Calculated properties

When brittle cleavage on a (0001) plane containing an interstitial hydrogen layer in hexagonal Ru (P6₃/mmc) (Γ_H = 15.79 nm⁻² (1 per primitive 2D cell), cell charge q = 0, cleaved between atomic planes spaced by 2.13 Å) is calculated with RPBE on rescaled r²SCAN geometries, the segregation energy per H atom from the bulk to the relaxed fracture surface (negative for an embrittler) is -0.83 eV and the relative change in relaxed cleavage energy compared with the pristine crystal is -42.8 %.

We ran PBEsol on rescaled r²SCAN geometries on cleavage through a sheet of interstitial H in the (111) plane of Al (Fm-3m) (4.84 H per nm² or 1 per 3 primitive cells of the plane, neutral cell, cut between atomic planes 2.30 Å apart) and found that its segregation energy per H atom from the bulk to the relaxed fracture surface (negative for an embrittler) is -0.50 eV and its relative change in relaxed cleavage energy compared with the pristine crystal is -19.4 %.

When brittle cleavage on a (111) plane containing an interstitial hydrogen layer in cubic Cu (Fm-3m) (Γ_H = 18.09 nm⁻² (1 per primitive 2D cell), cell charge q = 0, cleaved between atomic planes spaced by 2.06 Å) is calculated with RPBE on rescaled r²SCAN geometries, the segregation energy per H atom from the bulk to the relaxed fracture surface (negative for an embrittler) is -0.55 eV and the relative change in relaxed cleavage energy compared with the pristine crystal is -67.5 %.